Computed values

We ran ωB97M-V//PBE0-D3(BJ) in PySCF on the gas-phase reaction Al(NHMe)3 → Al(NHMe)2 + NHMe (remark: not checked against measurements) and found that its DH_298 (bond dissociation enthalpy) is 421.0 kJ mol⁻¹.
When H atom transfer from adsorbed CH3OH to the Si-terminated NiSi2(111) surface, leaving CH2OH* is calculated with optB88-vdW//rev-vdW-DF2 (remark: not checked against measurements), the energy of reaction with all species adsorbed separately is -0.20 eV.
We ran LAK on r²SCAN geometries on an H atom (neighbours Zn at 1.85 Å (which has 4 O), Zn at 1.86 Å (4 O); nearest O at 2.37 and 2.47 Å) with the most spin in its sphere at interstitial H (charge 0; as H on metal; nearest metals Zn at 1.9 Å, Zn at 1.9 Å, Zn at 2.8 Å, Ga at 2.9 Å and Ga at 3.4 Å) in amorphous Ga-Zn-O with Ga:Zn = 1:2 (remark: a learned potential made the glass; the structure isn't a minimum in HSE06; this form is never the stable one in HSE06) and found that its isotropic ¹H HFCC is 903 MHz, its principal ¹H hyperfine coupling constant of least magnitude is 901 MHz, its ¹H A-tensor principal value (middle by absolute value) is 903 MHz and its largest-magnitude eigenvalue of the ¹H hyperfine matrix is 906 MHz.
When a free-standing (011) slab of polar orthorhombic (Pca21) Hf0.5Zr0.5O2 with 8 cation layers (polar axis c, Hf and Zr in alternate planes, at -1.5% biaxial strain, with 1 × (OH⁻ added on the positive face and H⁺ added on the negative face) per 36 Å² cell) is calculated with r²SCAN+rVV10 (remark: not checked against measurements), the deviation of the cation interplanar spacing d_7,8 from its bulk value (planes indexed from the surface with positive polarization charge) is -8.2 %.
We ran r²SCAN+rVV10 on the reaction [C2H3O2]* + TiCl4 → Cl* + [C2H3O2]TiCl3 at a full inhibitor layer of acetic acid (bound by AcOH + OH* → C2H3O2* + H2O; 3.4 per nm²), less one molecule per cell, on amorphous SiO2 surface with an OH density of 4.1 nm⁻² (1.45 nm² cell) (remark: not checked against measurements; an unconfirmed saddle; one patch of a glass that a learned potential made; the slab has a lower form) and found that its E_TS relative to the separated reactants is 0.58 eV and its activation barrier from the adsorbed state is 1.44 eV.
When the gas-phase bond fission of AsOBr yielding AsBr + O is calculated with ωB97M-V//ωB97X-D3(BJ) (remark: not checked against measurements), the BDE(0 K) is 5.05 eV.
When electron-impact dissociative attachment of SeO2Cl gas forming SeOCl and O⁻ is calculated with ωB97M-V//ωB97X-D3(BJ) (remark: not checked against measurements), the thermodynamic threshold (T = 0 K) is 0.82 eV.
We ran scalar-relativistic Hartree-Fock on a pair of neutral S and Pd atoms in vacuum (lowest electronic state found, relative to the separate atoms) (remark: not checked against measurements) and found that its interaction energy at a separation of 2 Å is -0.517 eV.
When a surface Al atom (bonded to 6 Ni and 3 Al, and to Cl and Mo of the adsorbate; 0.1 Å above the adsorbate-free surface's top heavy atom) beside reacted MoOCl4 (split into Cl3MoO (on Al and Ni) and Cl (on Al and Ni)) on bare NiAl(110) (coverage 1.08 per nm²) is calculated with PBEsol ΔSCF on r²SCAN+rVV10 geometries (remark: its lab check passed, but had no case like this; its calibration, in a metal, may not carry over; other products may be lower), the binding energy of the Al 2p3/2 photoemission line (zero at the Fermi level, calibrated using one measured line) is 72.94 eV.
When Mg3TiNi2 intermetallic (Fd-3m) (r2SCAN structure) is calculated with r²SCAN + Boltzmann transport with a constant mean free path (remark: this method missed its lab check), the ordinary low-field Hall coefficient R_H at 295 K (negative for electrons) is 2.79 ×10⁻¹⁰ m³/C.
When tetragonal ZrO2 in P42/nmc with Sc at 6.25% of the cation sites, compensating O vacancies at 1.56% and non-compensating O vacancies at 1.56% of the O sites (stress-free, one quasi-random Zr30Sc2O62 cell) is calculated with DFT-r2SCAN (remark: not checked against measurements), the shortest pseudocubic lattice parameter is 5.087 Å, the pseudocubic lattice parameter b_pc, with a_pc ≤ b_pc ≤ c_pc is 5.087 Å and the maximum pseudocubic lattice parameter is 5.199 Å.
We ran ωB97M-V//ωB97X-D3(BJ) on the gas-phase dissociative electron attachment e⁻ + YCl2(SMe) → YCl(SMe) + Cl⁻ (remark: not checked against measurements) and found that its thermodynamic threshold (T = 0 K) is 1.85 eV.